{"formula": "rhombohedral MgHgSeS", "sg": "#160", "xc": "r²SCAN+rVV10", "CBM effective mass [m_0]": 0.11}
{"formula": "YRh4Sn6", "sg": "I-42m", "xc": "DFT-r2SCAN", "EFG Vzz (Y) [×10²¹ V/m²]": 9.05, "(Vxx − Vyy)/Vzz at the Y site": 0.00, "EFG Vzz (Rh) [×10²¹ V/m²]": -4.23, "(Vxx − Vyy)/Vzz at the Rh site": 0.19}
{"formula": "monoclinic BaPu4S8", "sg": "#12", "xc": "r²SCAN+rVV10", "theoretical full band gap of the gapped spin channel [eV]": 3.22}
{"formula": "Ni7InAs2", "sg": "I4/mmm", "xc": "DFT-r2SCAN", "spectral width of the hyperbolic regime [eV]": 0.00, "absorptive part ε2 of the interband dielectric function averaged from 800 to 2500 nm": 47}
{"formula": "tetragonal CeRh2P2", "sg": "#129", "xc": "DFT-r2SCAN", "ρλ figure of merit along the worst transport axis [×10⁻¹⁶ Ω m²]": 29.6}
{"formula": "beta-Al2Te3", "xc": "r²SCAN+rVV10", "n(Al 3p) per atom summed over filled states": 1.8, "n(Te 5s) per atom summed over filled states": 1.7, "centre of gravity of the occupied Te 5s states with respect to the top of the valence band [eV]": -10.71, "n(Te 5p) per atom summed over filled states": 4.4, "centre of gravity of the occupied Te 5p states with respect to the top of the valence band [eV]": -2.32}
{"formula": "hexagonal Y3Mg3RhPdCu", "sg": "#174", "xc": "DFT-r2SCAN", "mean Bader charge on yttrium atoms [e]": 1.54, "mean Bader charge on magnesium atoms [e]": 1.30, "mean Bader charge on rhodium atoms [e]": -3.00, "mean Bader charge on palladium atoms [e]": -2.53, "mean Bader charge on copper atoms [e]": -2.99}
{"formula": "orthorhombic La3Ni6Sb5", "sg": "#59", "xc": "DFT-r2SCAN", "ΔEf [eV atom⁻¹]": -0.7}
{"formula": "Mg2FeSbO6", "sg": "R3", "xc": "r²SCAN+U shifted to the HSE06 gap", "refractive index in the long-wavelength limit": 1.95, "high-frequency dielectric constant": 3.78, "real refractive index (589 nm)": 2.00, "static electronic birefringence": 0.022, "birefringence at 589 nm": 0.022, "νd": 25}
{"formula": "rhombohedral ordered LaIn0.25Al0.75", "sg": "#166", "xc": "DFT-r2SCAN", "shear modulus μ [GPa]": 28.8, "Young's modulus of elasticity [GPa]": 72.9, "Poisson's ratio": 0.26, "crystallographic density Dx [g/cm3]": 5.46, "bulk modulus B [GPa]": 51.5, "universal anisotropy index (5G_V/GR + KV/KR − 6)": 2.4}
{"formula": "orthorhombic NaMgBr2Cl", "sg": "#63", "xc": "r²SCAN + SOC", "spin-splitting energy ΔE (VB) [meV]": 0.00, "linear-in-k valence-band spin-splitting parameter [eV Å]": 0.00, "spin splitting ΔCB [meV]": 0.00, "conduction-band spin-splitting constant α [eV Å]": 0.00}
{"formula": "orthorhombic VO", "sg": "#59", "xc": "r²SCAN+U", "EFG Vzz (V) [×10²¹ V/m²]": 0.44, "(Vxx − Vyy)/Vzz at the V site": 0.72, "V NQCC (absolute value) [MHz]": 0.557, "frequency of the uppermost V NQR line [MHz]": 0.113, "EFG Vzz (O) [×10²¹ V/m²]": -0.42, "(Vxx − Vyy)/Vzz at the O site": 0.74}